DFT results

Crystal  Space group  Theory  Absorption cross section per unit volume of a small sphere in water from 400 to 700 nm [μm²/μm³]  Absorption cross section per unit volume of a small sphere in water from 700 to 1350 nm [μm²/μm³]
tetragonal Mg1 Pt1 Zr2  P4mm  r²SCAN  15  3.7
tetragonal Ga2 Ir1 Pt1  P4/mmm  r²SCAN  16  6.1
orthorhombic Au6 Ca5 Mg1  Immm  r²SCAN  37  4.2
orthorhombic In1 Mg3 Sn2  Cmmm  r²SCAN  8.2  3.8
rhombohedral Ge1 Hf2 Mn3  R-3m  r²SCAN  15  4.6
tetragonal Co1 P2 Ru1 Sr1  I-4m2  r²SCAN  19  6.4
Sc3Cu2Cd  P4/mmm  r²SCAN  23  10
MgAu7Ga2Bi2  C2/m  r²SCAN  14  2.0